Simulation summary

When silicon at the antimony position (site 3 of 3) in In6AsSb5 in P-1 (1-in-10 replacement) is calculated with vdW-DF2 (remark: doubtful: it includes the strain energy of another functional's geometry), the substitutional energy is 1.1 eV.